bixbyite In2O3 in Ia-3, Mg on In's site next to Sn on In's site, charge +1, spin 1/2, on the In site with 6 O at a mean 2.18 Å and the In site with 6 O at a mean 2.19 Å, about C1 symmetry, nucleus: In with 6 O at 2.13 to 2.27 Å, 4.64 Å from the atom with the most spin; HSE06 (remark: the isotropic part lacks core polarization); principal ¹¹⁵In hyperfine value (smallest in size): -63.0 MHz; principal ¹¹⁵In hyperfine value (middle in size): -72.8 MHz; principal ¹¹⁵In hyperfine value (largest in size): -73.4 MHz